Computed values

We ran LAK on r2SCAN geometries on a Ga atom (bonded to 4 O and 1 H; to 4 O without the defect; 1.92 Å from the defect) at an O vacancy holding two H (charge +2; as one H on metal and a hydroxyl; the missing O was bonded to 2 Ga and 1 Zn; nearest metals Ga at 1.9 Å, Ga at 1.9 Å, Ga at 2.9 Å, Zn at 3.0 Å and Zn at 3.3 Å) in Ga-Zn-O in the amorphous phase (Ga:Zn at. ratio 1:2) (remark: such values missed their lab check; a learned potential made the glass) and found that its gallium-71 quadrupolar coupling C_Q is -8.2 MHz.
We ran PBEsol on r2SCAN geometries on La migration by the vacancy mechanism in TaC (space group Fm-3m) (on Ta's site, paired with a vacancy of Ta, rich limits set by the pure elements or spontaneous vacancies, ignoring other compounds) (remark: the same calculation in r2SCAN missed its lab check; diffusion in real samples may be far faster) and found that its Q with thermal equilibrium vacancies (Ta-rich limit) is 8.43 eV and its Q with thermal equilibrium vacancies (C-rich limit) is 8.00 eV.
When the GeH$_2$(GeH$_3$)-GeH$_3$ + HO$_2$⁻ reaction (aqueous Ge-Ge oxidation, cluster model of Ge) (2 further explicit waters, etchant at 1 mol/L, one-step oxidation) is calculated with PBE0-D3(BJ)/SMD//B3LYP-D4 (remark: this method missed its lab check; the change with temperature is unreliable; ωB97M-V's barriers for Ge and SiGe are far above those from measured etch rates), the log10 of the pseudo-first-order Eyring rate constant per bond in s⁻¹ at 80 °C and 1 mol/L etchant is -4.7.
When an O atom (neighbours Ga at 1.87 Å (which has 4 O), In at 2.11 Å (5 O), In at 2.19 Å (6 O); 2.53 Å from the defect) at an O vacancy (charge +2; the missing O was bonded to 3 Ga; nearest metals Ga at 1.9 Å, Ga at 2.2 Å, Ga at 2.6 Å, In at 2.8 Å and Ga at 3.1 Å) in In-Ga-O in the amorphous phase (In:Ga at. ratio 1:2) is calculated with r2SCAN with a full core hole (remark: such values missed their lab check; a learned potential made the glass; includes a lasting rearrangement of the glass), the chemical shift of the O K absorption edge onset vs. the same atom with the defect absent is 0.00 eV and the shift in the center of gravity of the O K-edge absorption relative to the same atom without the defect is -0.32 eV.
When the Zn-Pt pair (Zn$_{\mathrm{Si}}$–Pt$_{\mathrm{Si}}$) in diamond cubic Si (space group Fd-3m, cubic) (in its lowest form at each charge) is calculated with HSE06, the ΔE^f (q = -1, E$_F$ = E$_v$, hydrostatic, ΔV/V$_0$ = -1.5%) is 4 meV, the ΔE^f (q = -1, E$_F$ = E$_v$, hydrostatic, ΔV/V$_0$ = +1.5%) is -8 meV, the ΔE$_f$ at -2% biaxial strain in the (001) plane, lowest-energy defect orientation, q = -1, E$_F$ = E$_{VBM}$ is -208 meV, the ΔE$_f$ at +2% biaxial strain in the (001) plane, lowest-energy defect orientation, q = -1, E$_F$ = E$_{VBM}$ is -275 meV, the formation enthalpy change of the defect in charge state -1 with uniaxial loading along [110] to -1% strain, preferred orientation, Fermi energy at the valence-band edge is -119 meV and the formation enthalpy change of the defect in charge state -1 with uniaxial loading along [110] to +1% strain, preferred orientation, Fermi energy at the valence-band edge is -118 meV.
We ran DD-PBE0 on r2SCAN geometries on an extra Sc atom in hydrogenated amorphous silicon carbide (SiC:H) with 42% H (charge +1, Fermi level at mid-gap, mean over cells' lowest sites) (remark: not checked against measurements; the glass is a bond-switching model; the glass settled further in some cells) and found that its solution energy relative to a free scandium atom is -3.10 eV.
We ran rev-vdW-DF2 on the band of the C-H stretch of CH bonded to three C (16 modes per cell) on diamond(100)-(2×1), with one H on each dimer atom (1.0 nm² cell) (remark: not checked against measurements) and found that its surface-normal component of the infrared intensity per cell is 150 km/mol.
We ran rev-vdW-DF2 on the band of the symmetric N-C stretch of CH3 bonded to N (the lower in wavenumber of 2 such; one mode per cell) at the reacting site after the step Hf-O-H* + SiH(NMe2)3 → Hf-O-SiH(NMe2)2* + HNMe2 (earlier: HfCl4 binds at O-H and loses Cl as HCl, then H2O replaces the grafted group's Cl with OH, releasing HCl (three times)) on (101)-oriented alpha-cristobalite SiO$_2$ with 4.9 Q3 Si-OH surface sites per nm² (1.6 nm² cell) (remark: such values missed their lab check in r2SCAN+rVV10; the product may have lower forms) and found that its vibrational frequency in the harmonic approximation is 927 1/cm.
When CH$_2$OH on Ir(211) with 9.1 preadsorbed CO per nm² (1.09 nm² cell) is calculated with rev-vdW-DF2 (remark: the layer rearranges into a higher form than its reference, and a lower one may exist), the total net Bader charge summed over the adsorbate atoms is -0.04 e, the Δφ on adsorption is -0.46 eV and the highest unscaled harmonic adsorbate frequency ω$_{max}$ is 3546 1/cm.
When a shorted capacitor of polar (Pca21) HfO2 (111) between Ru(0001) electrodes (6 cation planes thick, hcp Ru strained to fit the film, abrupt single-domain model, polarization counted from cubic fluorite, with 1/2 O removed for each outermost cation at its top interface, polarized away from the top interface) is calculated with PBEsol on r2SCAN+rVV10 geometries (remark: not checked against measurements), the change in electron barrier height at the top interface relative to the stoichiometric interface is -0.16 eV.
We ran HSE06 on the Si-C pair (Si$_{\mathrm{Ge}}$–C$_{\mathrm{Ge}}$) in diamond-cubic Ge (at the measured lattice, charge 0, C3v symmetry) and found that its Si-C bond distance at the defect in the 64-site cell with one k-point is 1.989 Å.
When a C atom (bonded to 3 F and C; one of 2 alike) of intact adsorbed hexafluoroacetylacetone (enol) on ZnO(0001) (wurtzite, hydroxylated, 5.6 bridging OH/nm²) (coverage 0.92 per nm²) is calculated with HSE06 ΔSCF on r2SCAN+rVV10 geometries (remark: not checked against measurements; the slab has an unscreened polarization field; a bond of the surface opens), the C 1s BE shift relative to the free Hhfac molecule (C bonded to 3 F and C), 2-atom average is -3.78 eV.
We ran HSE06 on N atom adsorbed on the surface of a freestanding 1T-SnSe$_2$ monolayer (remark: the defect holds the carrier little better than the perfect sheet does; the same atoms are lower as another defect; such values missed their lab check) and found that its charge-state transition level (2+/+) referenced to the VBM is -0.05 eV, its charge-state transition level (2+/+) under the CBM is 1.57 eV and its ε(+2/+1) vs. vacuum is -6.63 eV.
When the gas-phase dissociative ionization e⁻ + Hf(NMe2)2(OH) → Hf(NMe2)(OH) + NMe2⁺ (rearranged) + 2 e⁻ is calculated with ωB97M-V//ωB97X-D3(BJ) (remark: not checked against measurements), the thermodynamic threshold energy at 0 K is 9.39 eV.
When an O atom (bonded to 4 In; 3.37 Å from the defect) at an O vacancy (charge 0; the missing O was bonded to 4 In; nearest metals In at 1.4 Å, In at 2.1 Å, In at 2.2 Å, In at 2.5 Å and In at 3.8 Å) in amorphous In-Ga-Zn-O (In:Ga:Zn = 10:1:1) is calculated with LAK on r2SCAN geometries (remark: such values missed their lab check; a learned potential made the glass; it may ionize in a larger cell), the C_Q(¹⁷O) is 2.10 MHz.
When V_O near the SiO$_2$/Si$_{0.75}$Ge$_{0.25}$(001) interface, Si$_{0.75}$Ge$_{0.25}$ strained to Si (2.0 Å into the amorphous SiO2 from interface 1, total charge 0, reaction: Si-Si + NH3 → Si-NH2 + H-Si) is calculated with HISS (remark: one path at one site in one model; an end point may not be fully relaxed; not checked against measurements), the formation energy of the initial state from the neutral site and gas-phase NH$_3$ is 0.10 eV.
When the reaction Hf* + 4 F* + CH3OH(g) → HfF3(OCH3)(g) + HF(g) at the added Hf atom (originally bonded to 6 F) on HfF$_4$(100) plus one HfF$_4$ unit (1.52 nm² cell) is calculated with r2SCAN+rVV10 (remark: this method missed its lab check on which materials etch), the overall energy of reaction per atom etched is 2.48 eV.
We ran RPBE//rev-vdW-DF2 on OH* → H* + O* on Co/Si-terminated CoSi$_2$(110) (remark: not checked against measurements) and found that its reaction energy relative to isolated adsorbed species, without coadsorbate interactions is -0.51 eV.
When W on Ti's site in rutile TiO2 (space group P42/mnm) (net spin 1 μB at charge +1 and 2 μB at charge 0) is calculated with DD-r2SCAN (remark: depends on the cell's size; from an extrapolated curve; such barriers missed their lab check, and real ones can be far lower), the classical electron trapping barrier from configuration-coordinate potential energy curves, defect charge +1 before capture is 0.07 eV and the Marcus-theory energy barrier to electron capture, initial charge +1 is 0.08 eV.
When an antiparallel bilayer of GaSe-type AlSe on PtSe2 sliding from AbC AccA to AbC BaaB stacking (sites lettered from the bottom, anions in capitals, strained to a common lattice) is calculated with rev-vdW-DF2 (remark: not checked against measurements), the lattice constant is 3.734 Å, the change in electrostatic potential difference across the slab (vacuum above minus vacuum below) is -89.9 mV and the half the magnitude of the change in 2D out-of-plane polarization on switching is 0.398 pC/m.
When AlH(CH$_3$)$_2$* dissociation to Al(CH$_3$)$_2$* + H* on the (100) face of Al-terminated RuAl carrying 6.5 CH$_3$ per nm² (1.07 nm² cell) is calculated with rev-vdW-DF2 (remark: this method puts whole depositions too far uphill; the layer rearranges into a higher form than its reference, and a lower one may exist; an adsorbed state may be short-lived), the reaction energy relative to isolated adsorbed species, without coadsorbate interactions is 0.55 eV.
When the Si interstitial (Si$_{\mathrm{i}}$) in α-Bi$_2$Te$_3$ is calculated with r2SCAN+rVV10 with HSE06 band edges + a hydrogenic model with r2SCAN's band mass (remark: a lower state may be missing; spin-orbit coupling matters here, and is left out; this method missed its lab check), the charge-state transition level (2+/+) referenced to the VBM is 0.84 eV, the charge-state transition level (2+/+) under the CBM is 0.00 eV, the charge-state transition level (+/0) referenced to the VBM is 0.84 eV and the donor ionization energy (+/0) is 0.00 eV.
When an ordered monolayer of the phosphonic acid C11H25O4P (R-PO(OH)2 → RPO3H* + ½ H2, R = 11-hydroxyundecyl) on clean silver (111) surface (3.47 molecules per nm², 1 per cell) is calculated with rev-vdW-DF2 (remark: this kind of calculation missed its lab check; such tilts were far too large), the chain tilt with respect to the substrate normal is 52 °.
We ran ωB97X-D3(BJ) on the gas-phase oxidative-addition TS for Ni(PF$_3$)$_3$ + CH$_3$CH$_2$I → Ni(C$_2$H$_5$)I(PF$_3$)$_3$ (singlet path) and found that its C-I distance (breaking bond) is 2.53 Å, its order of the breaking carbon-iodine bond from Mayer analysis is 0.58, its forming Ni–C bond length is 2.42 Å, its Mayer bond order of the developing nickel–carbon bond is 0.35, its forming Ni–I bond length is 2.51 Å and its Mayer bond order of the developing nickel–iodine bond is 0.62.